HSE06 run on monoclinic RbCaBrI2 (space group P21/m, no. 11), (010) facet, 4.6 Å thick layer finished: average nearest-neighbor distance = 2.951 Å, film thickness measured between the outermost atomic centers = 4.184 Å, minimum distance between any two atoms = 2.709 Å
PBEsol run on orthorhombic Ba3Ag5 (space group Cmcm, no. 63), (110) facet, 8.9 Å thick layer finished: average nearest-neighbor distance = 2.939 Å, film thickness measured between the outermost atomic centers = 7.883 Å, minimum distance between any two atoms = 2.741 Å
r2SCAN run on monoclinic Hf4NO (space group P21/c, no. 14), (110) facet, 9.3 Å thick layer finished: average nearest-neighbor distance = 2.154 Å, film thickness measured between the outermost atomic centers = 7.983 Å, minimum distance between any two atoms = 2.054 Å
r2SCAN run on marcasite-type NiSe2 (space group Pnnm, no. 58), (001) facet, 3.6 Å thick layer finished: average nearest-neighbor distance = 2.204 Å, film thickness measured between the outermost atomic centers = 1.749 Å, minimum distance between any two atoms = 2.204 Å
r2SCAN run on tetragonal ScPdAuAg (space group I-4m2, no. 119), (100) facet, 8.0 Å thick layer finished: average nearest-neighbor distance = 2.828 Å, film thickness measured between the outermost atomic centers = 6.458 Å, minimum distance between any two atoms = 2.796 Å
r2SCAN run on SrMg2AuGa (space group I4mm), (100) surface, 6.6 Å film finished: average nearest-neighbor distance = 2.766 Å, film thickness measured between the outermost atomic centers = 4.485 Å, minimum distance between any two atoms = 2.540 Å
r2SCAN+D3(BJ) run on tetragonal MnCoS2 (space group P-4m2, no. 115), 2D slab, 2-layer-thick film finished: average nearest-neighbor distance = 2.161 Å, thickness excluding van der Waals radii = 7.517 Å, average interlayer spacing = 5.063 Å
r2SCAN run on hexagonal Hf2GaN (space group P63/mmc, no. 194), (10-10) facet, 11.0 Å thick layer finished: average nearest-neighbor distance = 2.352 Å, film thickness measured between the outermost atomic centers = 9.738 Å, minimum distance between any two atoms = 2.174 Å